Calculated properties

According to GW (G₀W₀@LDA), cinnabar-type HgTe has a calculated Eg of 0.63 eV. As measured, HgTe (F-43m) has a band gap of 0.0 eV (300 K).
According to PBEsol, Ga₄In₃P₇ in #160 (-1.5% biaxial strain parallel to (0001)) has an out-of-plane strain ε⊥ for the (0001) orientation of 0.793 %.
At the r2SCAN level, CGeV₂ in #194 (lattice parameters set to Cr₂CGe values) shows a ⟨dNN⟩ of 2.139 Å and an average distance from the V site to its 3 nearest neighbors of 2.005 Å.
At the PW91 level, SSeSn₂ in #166 (remark: doubtful: the gap is so narrow that the bands may be crossed or inverted) shows a calculated minimum vertical band gap of 0.021 eV.
According to rVV10, cubic BiLi₃ has a cell volume per atom of 19.1 Å^3/atom.
According to revTPSS, N₃NbTaTi in #187 (+1% strain applied along the [112̄0] axis) has an electronic DOS in a window of about ±0.4 eV centered on the Fermi energy of 0.358 states/eV per atom, a strain energy of 1.449 meV atom⁻¹ and a stress along the uniaxial loading direction (positive for tension) of 4.948 GPa.
According to SevenNet-0 (machine-learned potential), Si₆TaW₂ in #69 has a K0 of 208 GPa.
At the LDA level, LiZn in #227 shows an enthalpy of formation of -0.23 eV atom⁻¹.